First-principles data

At the DD-r2SCAN level, Al on Si's site next to interstitial C in diamond cubic Si (Fd-3m) (in its lowest form at each charge) shows a lowest principal elastic dipole moment at charge 0 (positive sign: defect expands the lattice) of -4.1 eV, a P2 (q = 0), elastic dipole tensor eigenvalue with P1 ≤ P2 ≤ P3 (positive for expansion) of 9.9 eV and an elastic dipole tensor, max. principal value (q = 0, > 0 for expansion) of 15.8 eV.

At the HSE06 level, interstitial O in β-Ga2O3 (C2/m) (in its lowest form at each charge) (remark: not checked against measurements) shows a lowest principal elastic dipole moment at charge -2 and EF = Ev (positive sign: defect expands the lattice) of -2.6 eV, a middle eigenvalue of the elastic dipole tensor, charge state -2, EF at the valence band maximum (positive for lattice expansion) of 16.8 eV and a largest elastic dipole eigenvalue at charge -2, Fermi energy at the valence-band maximum (positive if the lattice expands) of 24.0 eV.